Computed values

We ran r2SCAN meta-GGA on Ca2NiPt3As4 in P-4m2 and found that its number of 4p electrons per arsenic atom in filled states is 3.8 and its occupied As 4p band center relative to the Fermi level is -4.34 eV. We ran r2SCAN meta-GGA on Cs2Cd3ScF12 in R-3m and found that its magnetization is 0.032 T and its degree of spin polarisation at the Fermi energy is -17 %. We ran r2SCAN meta-GGA on ScFeGe2 in Pbam and found that its mean Bader charge on scandium atoms is 1.50 e, its mean Bader charge on iron atoms is 0.02 e and its mean Bader charge on germanium atoms is -0.76 e. When C12H13N3O6 in P21 is calculated with r2SCAN+rVV10, the mean Bader charge on carbon atoms is 0.35 e, the mean Bader charge on hydrogen atoms is 0.21 e, the mean Bader charge on oxygen atoms is -0.95 e and the mean Bader charge on nitrogen atoms is -0.41 e. We ran r2SCAN+rVV10 shifted to the HSE06 gap on BaIn2As2 in P2/m and found that its calculated E_onset − E_g is 0.35 eV, its direct absorption onset at α = 10 μm⁻¹ is 1.99 eV, its α_direct at λ = 589 nm is 14 per μm and its maximum theoretical PV efficiency for a 0.5-micrometer-thick absorber (direct absorption only) is 18.6 %. When ZnV2Cl6 in C2/m is calculated with r2SCAN+U+rVV10, the DOS effective mass m*_DOS (holes) is 9.1 m0, the effective density of states in the valence band at 300 K is 6.9e+20 per cm³ and the separation of the two highest valence bands in the VBM spin channel is 0.00 eV. We ran r2SCAN+U on MgTaV2O6 in P1 and found that its CBM effective mass is 21.00 m0. When Mg2PdZn in Cmcm is calculated with r2SCAN meta-GGA, the real part of the dielectric function at 633 nm is -15 and the imaginary permittivity ε″ at 633 nm is 15.